Computed values

Compound & Space group & Case & Functional & Remark & Result \\
\hline
ordered Hf$_{0.5}$Zr$_{0.5}$O$_2$ & #7 & Au$_\text{Hf}$, polar orthorhombic phase, Hf and Zr in alternate (001) planes, charge 0, spin 1/2, about C1 symmetry, nucleus: O with 1 Au at 2.04 Å, 2 Zr at 2.20 to 2.31 Å and 1 Hf at 2.29 Å, 2.85 Å from the atom with the most spin & DD-PBE0 on HSE06 geometries & - & ¹⁷O A$_{iso}$ -7.29 MHz; A$_{dip}$(¹⁷O) (A∥ = A$_{iso}$ + 2A_dip) -4.69 MHz; ¹⁷O quadrupole coupling constant -6.96 MHz; local spin population from Voronoi analysis 0.025 electrons \\
monoclinic zirconia & - & Al$_\text{Zr}$-F$_\text{i}$, charge -1, spin 1/2, about C1 symmetry, nucleus: O with 3 Zr at 2.06 to 2.15 Å, 2.49 Å from the atom with the most spin & DD-PBE0 on HSE06 geometries & this charge is never the stable one & ¹⁷O A$_{iso}$ -6.18 MHz; A$_{dip}$(¹⁷O) (A∥ = A$_{iso}$ + 2A_dip) -6.22 MHz; ¹⁷O quadrupole coupling constant -1.02 MHz; local spin population from Voronoi analysis 0.034 electrons \\
sapphire (alumina) & - & Mg$_\text{Al}$-N$_\text{O}$, charge -1, spin 1/2, about C1 symmetry, nucleus: O with 3 Al at 1.82 to 1.92 Å and 1 Mg at 1.97 Å, 2.88 Å from the atom with the most spin & r2SCAN on HSE06 geometries & in a test radical the isotropic part was over 25% off the all-electron value & ¹⁷O A$_{iso}$ -9.90 MHz; A$_{dip}$(¹⁷O) (A∥ = A$_{iso}$ + 2A_dip) -3.97 MHz \\
orthorhombic hafnium oxide (HfO$_2$) & #29 & N$_\text{O}$-Ta$_\text{Hf}$, charge +1, spin 1/2, on the O site with 3 Hf at a mean 2.10 Å, about C1 symmetry, nucleus: O with 1 Ta at 2.14 Å and 3 Hf at 2.16 to 2.28 Å, 2.63 Å from the atom with the most spin & PBEsol on HSE06 geometries & the electron may be partly the host's own & ¹⁷O A$_{iso}$ -13.7 MHz; A$_{dip}$(¹⁷O) (A∥ = A$_{iso}$ + 2A_dip) -8.08 MHz; ¹⁷O quadrupole coupling constant -2.48 MHz; local spin population from Voronoi analysis 0.050 electrons \\
zircon-type hafnium silicate & - & P$_\text{Si}$-P$_\text{Si}$, charge +1, spin 1/2, about C1 symmetry, nucleus: O with 1 P at 1.68 Å and 2 Hf at 2.11 to 2.19 Å, 1.68 Å from the atom with the most spin & r2SCAN on HSE06 geometries & this charge is never the stable one; in a test radical the isotropic part was over 25% off the all-electron value & ¹⁷O A$_{iso}$ -157 MHz; A$_{dip}$(¹⁷O) (A∥ = A$_{iso}$ + 2A_dip) -27.2 MHz \\
β-gallium oxide & - & Fe$_\text{Ga}$-Zn$_\text{Ga}$, charge 0, spin 2, on the Ga site with 4 O at a mean 1.84 Å and the Ga site with 6 O at a mean 2.00 Å, about C1 symmetry, nucleus: O with 1 Fe at 1.75 Å, 1 Zn at 2.03 Å and 1 Ga at 2.05 Å, 1.75 Å from the atom with the most spin & hybrid DFT (HSE06) & - & ¹⁷O A$_{iso}$ -7.23 MHz; A$_{dip}$(¹⁷O) (A∥ = A$_{iso}$ + 2A_dip) 9.37 MHz; ¹⁷O quadrupole coupling constant -7.12 MHz; asymmetry of the EFG tensor 0.55; local spin population from Voronoi analysis 0.041 electrons; local s-channel spin population (PAW-sphere projection) 0.003 electrons \\
alpha-quartz silica & - & S$_\text{O}$-Na$_\text{i}$, charge 0, spin 1/2, about C1 symmetry, nucleus: O with 2 Si at 1.59 to 1.69 Å, 1.69 Å from the atom with the most spin & r2SCAN on HSE06 geometries & in a test radical the isotropic part was over 25% off the all-electron value & ¹⁷O A$_{iso}$ -160 MHz; A$_{dip}$(¹⁷O) (A∥ = A$_{iso}$ + 2A_dip) -11.9 MHz \\
cubic magnesium oxide (MgO) & #225 & Ti$_\text{Mg}$-V$_\text{O}$, charge -1, spin 3/2, about C4v symmetry, nucleus: O with 5 Mg at 2.07 to 2.09 Å and 1 Ti at 2.36 Å, 2.36 Å from the atom with the most spin & r2SCAN on HSE06 geometries & in a test radical the isotropic part was over 25% off the all-electron value & ¹⁷O A$_{iso}$ -0.63 MHz; A$_{dip}$(¹⁷O) (A∥ = A$_{iso}$ + 2A_dip) 0.07 MHz \\